We ran DFT-r2SCAN on MnHf2TaN5 (Cmc21) and found that its E_form is -1.4 eV per atom.

When FeGaB (Pnma) is calculated with DFT-r2SCAN, the maximum magnetic moment on an individual atom is 1.27 μB, the μ0M is 0.00 T, the spin polarization ratio at the Fermi energy (absolute value) is 0.00 % and the E(lowest non-FM order) − E(FM) is -43 meV per magnetic atom.

We ran r2SCAN+rVV10 on LaSbSe (C2/m) and found that its volume is 28 Å³ per atom.

When the (1 2 0) surface plane of BiGaO3 (Pnma) is calculated with DFT-r2SCAN, the valence band maximum below the vacuum level is 5.9 eV.

We ran r2SCAN+rVV10 on ordered Hg0.4Cd0.6Se (P3m1) and found that its volume is 29 Å³ per atom.

We ran DFT-r2SCAN on Cr3Fe3Ge2B (P-62m) and found that its G is 68 GPa and its E is 170 GPa.

We ran DFT-r2SCAN on KDy2AlO5 (I4/mcm) and found that its E_form is -3.3 eV per atom.

We ran DFT-r2SCAN on cubic perovskite PbVO3 and found that its mass density is 8.74 g/cm³, its energy above the convex hull of competing phases is 70 meV/atom, its cohesion energy is 5.29 eV per atom and its DOS(EF) is 0.30 per eV per atom.

We ran r2SCAN+U+rVV10 on Ca3Cu8O11 (Ama2) and found that its volume is 11 Å³ per atom.

We ran r2SCAN+U on MnV4O5 (R-3m) and found that its mass density is 5.51 g/cm³ and its energy above the convex hull of competing phases is 34 meV/atom.

When Th2W2O7 (Fd-3m) is calculated with r2SCAN+U, the stabilisation energy of the lowest-energy order found (collinear or non-collinear) with respect to the candidate's own magnetic order is 0.0 meV per magnetic atom, the frozen-geometry noncollinear (NCL) energy gain is 0.0 meV per magnetic atom, the energy gain of noncollinear order over the lowest collinear state is 0.0 meV per magnetic atom, the noncoplanar energy gain ΔE vs. the lowest collinear or coplanar spin arrangement is 0.0 meV per magnetic atom, the stabilisation of the most favourable collinear or non-collinear magnetic structure with respect to FM is 43 meV per magnetic atom and the magnetisation with non-collinear order allowed is 0.00 T.

We ran DFT-r2SCAN on Ni2CuC2 (R-3m) and found that its volume is 12 Å³ per atom.